RhSeSO$_{8}$ in Cm, #8 / DFT (LDA) / net magnetic moment: 0.09 μB/atom
Na2HgBr4 in Cmmm / r2SCAN+D3(BJ) / calculated band gap: 2.43 eV